Computed values

PBEsol run on substitutional Se at the Σ5(210)[001] symmetric tilt grain boundary in fcc Cu, one Se atom per 0.14 nm² of GB area, tension normal to the GB at 0 K, lateral lattice parameters fixed, 30-site bicrystal, minimum width 3.6 Å, GB spacing 12 Å (remark: not checked against measurements) finished: last normal stress before it first gives way = 8.9 GPa
r2SCAN run on [1-100] symmetric tilt grain boundary with (11-22) boundary plane in hcp Ru, tensile test perpendicular to the GB plane at 0 K with fixed in-plane lattice parameters, 44-site bicrystal 4.7 Å wide at its narrowest, GBs 13 Å apart, E_cut = 450 eV (remark: not checked against measurements) finished: last normal stress before it first gives way = 37.5 GPa